Computed values

Crystal	Space group	Case	Functional	Remark	Result
AgGaSTe	#24	-	DFT-HSE06	-	formation enthalpy -0.49 eV atom⁻¹
Mg₅AgIn₄	#123	-	DFT-PBEsol	-	softest optical mode frequency at q = 0 (negative if unstable) 28.16 cm^-1
KLaS2	R-3m	(11-20) surface, 4.2 Å film	DFT-HSE06	-	ionization potential (IP) 5.42 eV
Mg₂Nb₂O₇(110) slab	#12	d_slab = 10.4 Å	DFT (LDA)	doubtful: it includes the strain energy of another functional's geometry	surface formation energy 0.99 J/m²
Y₂CuGeBi	#194	neutral Bi(Cu), supercell size: 30 atoms	DFT-HSE06	-	DOS near EF (about ±0.4 eV) 0.232 states/eV per atom
LaReIn₅	#123	-	DFT-PBEsol	-	cell length a 4.738 angstrom; unit-cell edge length c 7.511 angstrom; density 8.855 g cm⁻³; mean NN distance 2.928 angstrom; mean Re–neighbor distance (8 nearest neighbors) 2.777 angstrom
1T-SiTe₂	#164	-	PBEsol+SOC	doubtful	DOS near EF (about ±0.4 eV) 0.425 states/eV per atom
M'-type YbTaO₄(010) slab	-	d_slab = 16.0 Å	DFT-r2SCAN	4f levels left out	calculated energy band gap 4.62 eV
Mg₂Pd(100) slab	#140	d_slab = 12.6 Å	mBEEF	-	work function Φ 3.48 eV
ZrAuGa	#156	-	DFT-HSE06	-	DOS near EF (about ±0.4 eV) 0.227 states/eV per atom
NbW(010) slab	#65	d_slab = 4.5 Å	WC	doubtful: it includes the strain energy of another functional's geometry	surface formation energy 2.89 J/m²
HfTe₃	#11	-	rev-vdW-DF2	-	formation enthalpy -0.72 eV atom⁻¹